GGA-PBEsol run on TiSiC₂ (P6₃mc, #186), point defect As_{C} (next to 1 Si and 3 Ti), on 1 of 16 sublattice sites (remark: doubtful: the moment doesn't fit the electron count, so bands are partly filled on this k-mesh) finished: net spin moment of the cell = 0.875 μB, largest spin moment on one atom = 0.088 μB
PET-OMat-S (machine-learned potential) run on GeSiO₄ (I4̄, #82), point defect Ga_{Ge}, on 1 of 5 sublattice sites finished: substitution energy = 1.51 eV
r²SCAN run on CdCaY₄Se₈ (F4̄3m, #216) (remark: doubtful: it includes the strain energy of another functional's geometry) finished: energy of formation = -1.98 eV per atom
EAM (force field) run on CoNi2Cu2 (I4/mmm) finished: shear modulus (Hill average) = 68.22 GPa, Young's modulus (Hill average) = 176.5 GPa, elastic constant C11 = 263.0 GPa, elastic constant C12 = 55.12 GPa, elastic constant C13 = 115.8 GPa, elastic constant C33 = 183.4 GPa